Simulation summary

ωB97X-D3(BJ) gives gaseous PtOF (name: fluorooxoplatinum) (remark: a ground state's spin is unsure) a harmonic frequency ω_1 (of 4 modes, lowest first) of 178 cm⁻¹, a harmonic frequency ω_2 (of 4 modes, lowest first) of 179 cm⁻¹, a harmonic frequency ω_3 (of 4 modes, lowest first) of 636 cm⁻¹ and a harmonic frequency ω_4 (of 4 modes, lowest first) of 881 cm⁻¹.

r2SCAN gives C_i in zinc-blende Si0.5Ge0.5 (an ordered alloy, charge 0, C2v symmetry, local vibrational mode: the 3rd highest of 3, mostly of atoms other than the defect's C) a ν_harm of 479 cm⁻¹ and a harmonic mode frequency ω (64-site supercell, Brillouin zone sampled at one point) of 484 cm⁻¹.

r2SCAN predicts that the H_i-v_O associate in sinoite (Si2N2O) (charge +1, Cs symmetry, local vibrational mode: the highest of 2) (remark: the H fills the vacancy; rough, as the stretch pulls hard on its neighbours) has a ν_harm of 1542 cm⁻¹.

r2SCAN gives the H_i-N_O associate in monoclinic ZrO2 (P21/c) (charge 0, at a 3-fold site of O, C1 symmetry, local vibrational mode: the 2nd highest of 2, a bend or wag of H across its bond to N) a ν_harm of 876 cm⁻¹ and a harmonic wavenumber after ¹⁴N → ¹⁵N isotopic substitution at the defect N atom of 872 cm⁻¹.

rev-vdW-DF2 predicts that the band of the O-H stretch of weakly hydrogen-bonded OH bonded to Si (the lower in wavenumber of 2 such; one mode per cell) at the reacting site after the step Hf-O-H* + HfCl4 → Hf-O-HfCl3* + HCl (earlier: HfCl4 binds at O-H and loses Cl as HCl, then H2O replaces the grafted group's Cl with OH, releasing HCl (three times)) on low-cristobalite SiO2(101) (single-silanol coverage: 4.9 nm⁻²) (1.6 nm² per periodic cell) (remark: such values missed their lab check in r2SCAN+rVV10; the product may have lower forms) has a ν̃_harm of 3494 cm⁻¹.

rev-vdW-DF2 gives the band of the Si-H stretch of SiH bonded to three Si (one mode per cell) at the reacting site after the step SbH3(g) → SbH2* + H* (at the two atoms of one dimer (bare Si and bare Si)) on bare Si(001) slab with the (2×1) reconstruction (2.4 nm² per periodic cell) (remark: the product may have lower forms) a ν̃_harm of 2083 cm⁻¹.

ωB97X-D3(BJ) predicts that gaseous NbCl2⁻ (triplet, anion of: niobium dichloride) (remark: a ground state's spin is unsure) has a harmonic frequency ω_1 (of 4 modes, lowest first) of 56 cm⁻¹, a harmonic frequency ω_2 (of 4 modes, lowest first) of 56 cm⁻¹, a harmonic frequency ω_3 (of 4 modes, lowest first) of 317 cm⁻¹ and a harmonic frequency ω_4 (of 4 modes, lowest first) of 368 cm⁻¹.

RPBE gives the Sb_Ge-N_Ge associate in diamond-cubic Ge (at the measured lattice, charge 0, C3v symmetry, local vibrational mode: the only one, 2-fold degenerate) a harmonic mode frequency ω (64-site supercell, Brillouin zone sampled at one point) of 562 cm⁻¹.